First-principles data

At the HSE06 ΔSCF on r2SCAN+rVV10 geometries level, a surface Hf atom (bonded to 6 O, and to O of the adsorbate; 1.8 Å below the adsorbate-free surface's top heavy atom) beside intact adsorbed EtCOOH on hydroxylated monoclinic HfO2 (-111) facet with 2.3 terminal OH and 2.3 μ-OH groups per nm² (coverage = 0.76/nm2) (remark: its lab check passed, but had no case like this; its calibration, in a metal, may not carry over; at best metastable, as a reacted form is lower; less sure for a transition metal in a compound) shows a Hf 4f7/2 core-level binding energy (CLBE, from the surface's pre-adsorption vacuum level, aligned to one measured peak) of 21.53 eV.